Simulation summary

HSE06 + SOC predicts that low-temperature monoclinic BaBiO3 in P21/c has a undoped Seebeck coefficient (third, 300 K) of -740 μV/K.
HSE06 + SOC predicts that ZnSiP in C2/m has a undoped Seebeck coefficient (300 K) of -58 μV/K.
HSE06 + SOC predicts that AgV3O8 in P21/m has a undoped Seebeck coefficient (900 K) of -821 μV/K.
r2SCAN + SOC predicts that zirconium(I) bromide in R-3m (remark: The undoped crystal's own electrons and holes change the coefficient by 10 μV/K or more up to 10²⁰ per cm³ at 300 K, up to 10²⁰ at 600 K and up to 10²⁰ at 900 K, and the second set's often at heavier doping and lower temperature too. Those values, of which some even have their sign reversed, hang on the gap, and on giving electrons and holes the same relaxation time. r2SCAN usually makes a gap too narrow. HSE06 gives these bands a gap of 0.13 eV) has a undoped Seebeck coefficient (300 K) of 10 μV/K.
HSE06 + SOC predicts that SrCa2PN in P4/mmm has a undoped Seebeck coefficient (a, 600 K) of 65 μV/K, a undoped Seebeck coefficient (a, 900 K) of 50 μV/K, a undoped Seebeck coefficient (c, 600 K) of -356 μV/K and a undoped Seebeck coefficient (c, 900 K) of -300 μV/K.
HSE06 + SOC gives Nb2S9 in P-1 a undoped Seebeck coefficient (900 K) of -440 μV/K.
r2SCAN + SOC predicts that Ba2Ca2As2O in I4/mmm (remark: The undoped crystal's own electrons and holes change the coefficient by 10 μV/K or more up to 10¹⁸ per cm³ at 900 K, and the second set's often at heavier doping and lower temperature too. Those values hang on the gap, and on giving electrons and holes the same relaxation time. r2SCAN usually makes a gap too narrow. HSE06 gives these bands a gap of 0.97 eV) has a undoped Seebeck coefficient (300 K) of -128 μV/K.
HSE06 + SOC gives SnNS in P21/c a undoped Seebeck coefficient (900 K) of -21 μV/K.
HSE06 + SOC gives Sr2CaTe3 in P-3m1 a undoped Seebeck coefficient (a, 900 K) of -322 μV/K and a undoped Seebeck coefficient (c, 900 K) of -332 μV/K.
r2SCAN + SOC predicts that Al2CO in R-3m (remark: The undoped crystal's own electrons and holes change the coefficient by 10 μV/K or more up to 10¹⁸ per cm³ at 900 K, and the second set's often at heavier doping and lower temperature too. Those values hang on the gap, and on giving electrons and holes the same relaxation time. r2SCAN usually makes a gap too narrow. HSE06 gives these bands a gap of 1.76 eV) has a undoped Seebeck coefficient (600 K) of -519 μV/K.
HSE06 + SOC gives SrAgSeF in P4/nmm a undoped Seebeck coefficient (a, 900 K) of -476 μV/K and a undoped Seebeck coefficient (c, 900 K) of -1182 μV/K.
r2SCAN + SOC gives InSbS3 in Pnma a undoped Seebeck coefficient (c, 900 K) of -157 μV/K.